Within DFT-LDA, MgPtRhIn (space group No. 216) is found to have a D(E) averaged from about 0.2 eV below to about 0.2 eV above E_F of 0.526 states/eV per atom and a mean Fermi speed of 4.756 10⁵ m/s.
TiRuRhGe (space group No. 216) was studied in WC, where its D(E) averaged from about 0.2 eV below to about 0.2 eV above E_F equals 1.265 states/eV per atom and its mean Fermi speed equals 1.837 10⁵ m/s.
lutetium nickel borocarbide (space group No. 139) was studied in DFT-LDA, where its D(E) averaged from about 0.2 eV below to about 0.2 eV above E_F equals 0.492 states/eV per atom.
Ta4WMo (space group P4/mmm) was studied in r2SCAN meta-GGA, where its D(E) averaged from about 0.2 eV below to about 0.2 eV above E_F equals 0.930 states/eV per atom.
Ca3Mg3In2 (space group P-62m) was studied in r2SCAN+D3(BJ) (remark: doubtful), where its D(E) averaged from about 0.2 eV below to about 0.2 eV above E_F equals 0.501 states/eV per atom.
Lu3HfPd4 (space group Cm) (+1.6% uniaxial strain along [001]) was studied in r2SCAN+SOC, where its D(E) averaged from about 0.2 eV below to about 0.2 eV above E_F equals 0.559 states/eV per atom.
Within DFT (PBEsol), La2PtAu (space group No. 166) is found to have a D(E) averaged from about 0.2 eV below to about 0.2 eV above E_F of 0.581 states/eV per atom, a mean Fermi speed of 4.983 10⁵ m/s, a G_VRH of 21.20 GPa, an E_Hill of 57.87 GPa, an elastic constant C11 of 99.78 GPa and an elastic constant C12 of 47.85 GPa.
Within r2SCAN meta-GGA, InCu2Bi (space group No. 6) (at 8 GPa) is found to have a D(E) averaged from about 0.2 eV below to about 0.2 eV above E_F of 0.317 states/eV per atom and a mean Fermi speed of 10.82 10⁵ m/s.
Within r2SCAN+SOC, InGa2SbAs4 (space group No. 25) (keeping the InGa2AlAs4 lattice) is found to have a D(E) averaged from about 0.2 eV below to about 0.2 eV above E_F of 0.292 states/eV per atom.
Within HLE17, AgGa2SbSe2 (space group No. 119) is found to have a D(E) averaged from about 0.2 eV below to about 0.2 eV above E_F of 0.041 states/eV per atom.
Sc3Te (space group No. 63) was studied in DFT-LDA, where its D(E) averaged from about 0.2 eV below to about 0.2 eV above E_F equals 1.136 states/eV per atom.
Sc2AsTe (space group R-3m) was studied in DFT-LDA, where its D(E) averaged from about 0.2 eV below to about 0.2 eV above E_F equals 0.441 states/eV per atom and its mean Fermi speed equals 4.986 10⁵ m/s.
Ti2S (space group No. 194) was studied in r2SCAN+SOC, where its D(E) averaged from about 0.2 eV below to about 0.2 eV above E_F equals 0.690 states/eV per atom.
Within WC, Cr2Co (space group No. 227) (remark: doubtful: the average over energy may be far from the value at the Fermi level itself, and can even change the other way) is found to have a D(E) averaged from about 0.2 eV below to about 0.2 eV above E_F of 1.091 states/eV per atom.
Pd3Cu2Ge (space group No. 65) (uniaxially strained by -3% along [010], zero transverse strain) was studied in HSE06 hybrid DFT, where its D(E) averaged from about 0.2 eV below to about 0.2 eV above E_F equals 0.195 states/eV per atom, its elastic strain energy equals 9.222 meV/atom and its σ (uniaxial, tension positive) equals -7.281 GPa.
TaNi5 (space group No. 216) was studied in rMS-RPBEl, where its D(E) averaged from about 0.2 eV below to about 0.2 eV above E_F equals 0.705 states/eV per atom.